Simulation summary

clean TiN(100) surface, full inhibitor layer of N,N-dimethylaniline (bound by PhNMe2 → C8H10N* + ½ H2), 1.78 nm² supercell, coverage of 2.2 molecules/nm² | r²SCAN+rVV10 (remark: its electronic state is in doubt) | mean nitrogen-titanium bond length to the surface 2.40 Å | mean carbon-titanium bond length to the surface 2.22 Å | mean Bader charge summed over the atoms of a molecule's largest adsorbed fragment -0.63 e | change in the cell's dipole moment from the uninhibited surface (positive if its positive end points outward) -0.22 e Å